First-principles data

formula	symmetry	system	theory	result
InGa₃S₄	R3m	point defect Gaᵢ[0], calculated in a cell of 32 atoms	r2SCAN+D3(BJ)-ATM	theoretical widest gap in the density of states around EF 1.214 eV; theoretical ε(lowest unoccupied) − ε(highest occupied) 0.000 eV
Ruddlesden-Popper Ba2ZrO4	I4/mmm	Bi substituting for Ba, 1 in 10	HSE06	theoretical widest gap in the density of states around EF 2.135 eV; theoretical ε(lowest unoccupied) − ε(highest occupied) 1.571 eV; net magnetic moment of the simulation cell (spin only) 1 μ_B; largest local magnetic moment (spin contribution) 0.169 μ_B